DFT results

- Bi2RuFeO6 [R3], +1% biaxial strain in the (0001) plane, other dimensions held: GGA-PBEsol magnetic moment per atom 0.39 μ_B/atom
- FePtB2 [Amm2]: r²SCAN magnetic moment per atom 0.46 μ_B/atom
- triclinic Na2H4NiSe2O10 [P-1], ε_biax = +2% in the (100) plane: GGA-PBE magnetic moment per atom 0.11 μ_B/atom
- rhombohedral NiMnC2O6 [R-3]: r²SCAN+rVV10 magnetic moment per atom 0.30 μ_B/atom
- LiMnRhO4 [Imma]: r²SCAN magnetic moment per atom 0.43 μ_B/atom
- NiAg [R-3m]: rev-vdW-DF2 magnetic moment per atom 0.13 μ_B/atom
- orthorhombic NbCrS4 [Cmmm], opposite spins on successive (110) layers: HSE06 magnetic moment per atom 0.00 μ_B/atom
- Ba2FeWO6 [Fm-3m], +2% biaxial strain in the (001) plane, other dimensions held: GGA-PBEsol magnetic moment per atom 0.40 μ_B/atom
- Bi4NiGa7O18 [P2]: r²SCAN magnetic moment per atom 0.03 μ_B/atom
- orthorhombic Cr4CoFeO8 [Imm2]: PBE+U magnetic moment per atom 0.07 μ_B/atom
- trigonal NiFe2 [P-3m1]: revPBE magnetic moment per atom 1.89 μ_B/atom
- trigonal CoRu [P3m1]: GGA-PBEsol magnetic moment per atom 0.58 μ_B/atom
- hexagonal Zn3IrGd2 [P6_3/mmc]: PBE+U magnetic moment per atom 2.48 μ_B/atom
- cubic Ni16Zr6SiAs6 [Fm-3m]: GGA-PBE magnetic moment per atom 0.00 μ_B/atom
- orthorhombic perovskite CrLaO3, opposite spins on successive (110) layers: r²SCAN+rVV10 magnetic moment per atom 0.00 μ_B/atom
- cubic FeSb3 [Im-3]: GGA-PBE magnetic moment per atom 0.25 μ_B/atom